Simulation summary

With r2SCAN+rVV10, we obtain for a Br atom (bonded to Si of the surface; accepting an H bond from N) of reacted HfBr4 (split into Br3Hf (on N) and Br (on Si)) on amorphous Si3N4 (NH2: 4.3 nm⁻², NH: 4.3 nm⁻²) (adsorbed at an areal density of 0.86/nm²) (remark: one small patch, and a learned potential made the glass; the surface is metastable, as it has a lower form; other products may be lower) an interatomic distance of the Br-Si bond (adsorbate to substrate) of 2.26 Å, a d(H···A) of the H-bond accepted from N of 2.71 Å and a height above the topmost non-hydrogen atom of the adsorbate-free surface of 0.6 Å.

Calculations on a Br atom (bonded to Si of the surface) of reacted TiBr4 (split into Br3Ti (on Si) and Br (on Si)) on unpassivated silicon (100) in the p(2×2) tilted-dimer structure (adsorbed at an areal density of 0.85/nm²) with r2SCAN+rVV10 (remark: other products may be lower) yield an interatomic distance of the Br-Si bond (adsorbate to substrate) of 2.27 Å and a height above the topmost non-hydrogen atom of the adsorbate-free surface of 1.8 Å.